rhombohedral aluminum rhodium oxide Al3RhO6 [R3, rhombohedral] / PBEsol, at 300 K with vibrations / PBEsol volume at 300 K including vibrational effects: 9.15 A^3/atom